First-principles data

r²SCAN predicts that Ga substituting for Fe (site 3 of 5) in Fe5Co3Pt8 (Pm) (1 in 10) has a substitution energy E_sub of -0.6 eV.
r²SCAN gives V substituting for Ta (site 1 of 2) in Ta2WMoS8 (P3m1) (1 in 6) (remark: doubtful: it includes the strain energy of another functional's geometry) a substitution energy E_sub of 0.1 eV.